omeiite (OsAs2) (Pnnm) | DD-RSH-CAM with spin-orbit coupling | calculated band gap: 1.09 eV; vs experiment: optical gap = 0.9 eV (298 K, diffuse reflectance)
ThBiSb (I4/mmm) | r²SCAN+rVV10 | volume per atom: 30.8 Å3/atom
B2Na3O6Y (P2_1/c, No. 14) | r²SCAN (remark: without LO-TO splitting) | highest Γ-point phonon frequency: 1386 cm^-1
B2NNb3 (Cmmm, No. 65) | r²SCAN | calculated density: 7.69 g/cc | formation energy with respect to competing phases: 80 meV atom⁻¹ | cohesive energy per atom: 7.01 eV atom⁻¹ | total density of states (TDOS) at E_F: 0.41 per eV per atom